- La2CBr2 in R-3m: r2SCAN+rVV10 hole mass (in the ab plane) 1.5 m_e
- BaLa$_2$ZnS$_5$ (barium lanthanum zinc sulfide) in I4/mcm: r2SCAN hole mass (in the ab plane) 0.87 m_e, hole mass (along c) 0.80 m_e
- C7H4FO5PZn2 in P21/c: r2SCAN+rVV10 hole mass (along a) 2.5 m_e, hole mass (normal to the ab plane) 6.3 m_e
- AgZrVO$_5$ (silver zirconium vanadium oxide) in C2/c: r2SCAN hole mass (at 13° from the normal to the ab plane) 4.5 m_e, hole mass (along b) 6.8 m_e, hole mass (at 13° from a) 6.9 m_e
- C$_{11}$H$_{17}$Br$_2$N$_3$Zn in P$\bar{1}$: r2SCAN+rVV10 hole mass (at 18° from [110]) 6.9 m_e, hole mass (at 12° from a) 17 m_e
- AgGe$_2$AsSe$_6$ in C2/c: r2SCAN+rVV10 hole mass (at 22° from c) 0.67 m_e, hole mass (at 22° from the normal to the bc plane) 0.81 m_e, hole mass (along b) 1.5 m_e
- Sr$_2$H$_2$S in P$\bar{3}$m1: r2SCAN hole mass (in the ab plane) 0.63 m_e, hole mass (along c) 0.62 m_e
- Ba$_6$Fe$_8$S$_{15}$ (barium iron sulfide) in I4/m: r2SCAN hole mass (in the ab plane) 24 m_e, hole mass (along c) 14 m_e